Simulation summary

compound & system & theory & remark & result \\
\hline
Si(100)-(2×1) passivated with one F per dimer atom (two per dimer) & etch step (*Si)2(*SiF)Si• + IF5(g) → (*Si)2(*SiF)SiF + IF4(g) (the dangling bond taking F from IF5), 1.18 nm² cell & transition-state theory on rev-vdW-DF2//r²SCAN+rVV10 & r2SCAN+rVV10 missed its lab check on barriers; semilocal DFT tends to lower or remove radicals' barriers & log10 of the rate of crossing the barrier in s⁻¹ (from the gas at 1 Torr, per free site, 600 °C) 3.7; log10 of the rate constant of crossing the barrier in s⁻¹ (from the adsorbed state, 25 °C) 11.5 \\
α-cristobalite SiO$_{2}$(101) with 4.9 Q3 silanols (single Si-OH) per nm² & reaction O-SiMe3* + WF6 → O-WF5* + SiMe3F (inhibitor's displacement; following O-H* + SiMe3(NMe2) → O-SiMe3* + HNMe2; the grafted Si is bonded to one O of the surface), 1.63 nm² cell & transition-state theory on ωB97M-V//r²SCAN+rVV10 & not checked against measurements; a higher saddle may lie on the way & log10 of the rate of crossing the barrier in s⁻¹ (from the gas at 1 Torr, per free site, 100 °C) -18.5; log10 of the rate of crossing the barrier in s⁻¹ (from the gas at 1 Torr, per free site, 200 °C) -14.8; log10 of the rate of crossing the barrier in s⁻¹ (from the gas at 1 Torr, per free site, 300 °C) -12.4; log10 of the rate of crossing the barrier in s⁻¹ (from the gas at 1 Torr, per free site, 400 °C) -10.6; log10 of the rate constant of crossing the barrier in s⁻¹ (from the adsorbed state, 100 °C) -12.5; log10 of the rate constant of crossing the barrier in s⁻¹ (from the adsorbed state, 200 °C) -7.8 \\